Calculated properties

barium yttrium palladium oxide Ba₄YPd₃O₁₂ [#166] | HSE06 | theoretical E_gap 0.00 eV
Gd-211 [#62] | r2SCAN+U | mean Ba Bader volume 23.1 Å^3 | mean Gd Bader volume 14.0 Å^3 | mean Cu Bader volume 9.9 Å^3 | mean O Bader volume 13.3 Å^3
C₂H₂N₄O₁₂ [#14] | r2SCAN+rVV10 | theoretical E_gap 4.47 eV
Ca₃GeSi₂O₉ [#2] | r2SCAN | second-order elastic constant C44 63.7 GPa | second-order elastic constant C55 26.7 GPa | second-order elastic constant C66 41.3 GPa | second-order elastic constant C14 3.5 GPa | second-order elastic constant C15 6.9 GPa | second-order elastic constant C16 1.9 GPa
cadmium iron plutonium oxide Cd₂FePuO₆ [#148] | r2SCAN+U | electric field gradient V_zz at Cd 16.4 ×10²¹ V/m² | EFG asymmetry parameter η at the Cd site 0.00 | electric field gradient V_zz at Fe 0.52 ×10²¹ V/m² | EFG asymmetry parameter η at the Fe site 0.03 | electric field gradient V_zz at O -4.16 ×10²¹ V/m² | EFG asymmetry parameter η at the O site 0.35
C₁₈H₂₀MnN₄O₈ [#2] | HSE06 | theoretical E_gap 2.07 eV
intermetallic YbZn₂ [#74] | r2SCAN | second-order elastic constant C44 27.2 GPa | second-order elastic constant C55 31.3 GPa | second-order elastic constant C66 23.0 GPa
AsTe₃ [#65] | r2SCAN+rVV10 | density of states at the Fermi energy including spin-orbit interaction 0.52 per eV per atom
intermetallic Nb₂AuSn [#139] | r2SCAN | atomic volume 18.3 Å^3/atom
Zr2MoO4(PO4)2 [Pbcn] | r2SCAN | zirconium 4d occupation number per atom 1.7 | occupied Zr 4d band center relative to the valence band maximum -3.60 eV | molybdenum 4d occupation number per atom 3.4 | occupied Mo 4d band center relative to the valence band maximum -4.11 eV | phosphorus 3p occupation number per atom 1.0 | occupied P 3p band center relative to the valence band maximum -4.86 eV
intermetallic Ca₅Au₂Sn [#140] | r2SCAN | volume-specific absorption cross-section σ_abs/V of a small sphere in H₂O (400–700 nm) 31 μm²/μm³ | volume-specific absorption cross-section σ_abs/V of a small sphere in H₂O (700–1350 nm) 9.2 μm²/μm³
barium plutonium sulfide BaPuS₃ [#62] | r2SCAN+rVV10 | density of states effective mass for electrons 4.4 m_e | electron effective density of states (Nc) at 300 K 2.4e+20 cm^-3 | energy of the next same-spin conduction band above the lowest conduction band 0.00 eV | ΔE from CBM to opposite-spin CBM 1.19 eV | effective mass (holes) 1.8 m_e | hole DOS effective mass 1.2 m_e